{"formula": "rubidium mercury bismuth fluoride (Rb2HgBiF6)", "sg": "#225", "xc": "revTPSS", "density of states at the Fermi level [states/eV per atom]": 0.330}
{"formula": "cobalt monosilicide", "sg": "#62", "xc": "PBE", "density of states at the Fermi level [states/eV per atom]": 0.624}